DFT results

Crystal & Space group & System & Method & Remark & Result \\
\hline
w-aluminium nitride & - & vacant Al site, charge -2, spin 1/2, about Cs symmetry, nucleus: N with 3 Al at 1.79 to 1.80 Å, 3.48 Å from the atom with the most spin, mean of 2 alike & DD-PBE0 on HSE06 geometries & - & isotropic ¹⁴N hyperfine coupling a 2.22 MHz; axial ¹⁴N hyperfine coupling b (A∥ = a + 2b) 1.68 MHz; quadrupole coupling eQVzz/h of ¹⁴N -0.52 MHz; net spin on the atom (in its Voronoi cell) 0.031 electrons \\
β-trisilicon tetranitride & - & Al-for-Si substitution next to a C-for-N substitution, charge +1, spin 1/2, on the N site with 3 Si at a mean 1.73 Å, about C1 symmetry, nucleus: N with 3 Si at 1.73 to 1.74 Å, 2.79 Å from the atom with the most spin & DFT-HSE06 & - & isotropic ¹⁴N hyperfine coupling a 9.51 MHz; axial ¹⁴N hyperfine coupling b (A∥ = a + 2b) 3.52 MHz; quadrupole coupling eQVzz/h of ¹⁴N -2.06 MHz; field-gradient asymmetry η 0.06; net spin on the atom (in its Voronoi cell) 0.063 electrons; net s spin on the atom (in its PAW sphere) 0.004 electrons \\
wurtzite gallium mononitride & - & Sb-for-Ga substitution, charge +1, spin 1/2, about C3v symmetry, nucleus: N with 3 Ga at 1.96 Å and 1 Sb at 2.12 Å, with the most spin & DD-PBE0 on HSE06 geometries & - & isotropic ¹⁴N hyperfine coupling a 85.2 MHz; axial ¹⁴N hyperfine coupling b (A∥ = a + 2b) 10.0 MHz; quadrupole coupling eQVzz/h of ¹⁴N 0.77 MHz; net spin on the atom (in its Voronoi cell) 0.201 electrons \\
disilicon dinitride oxide (Si2N2O) & No. 36 & B-for-Si substitution, charge 0, spin 1/2, about C1 symmetry, nucleus: N with 3 Si at 1.71 to 1.75 Å, 2.83 Å from the atom with the most spin & r²SCAN on HSE06 geometries & in a test radical the isotropic part was over 25% off the all-electron value & isotropic ¹⁴N hyperfine coupling a 4.38 MHz; axial ¹⁴N hyperfine coupling b (A∥ = a + 2b) 2.19 MHz \\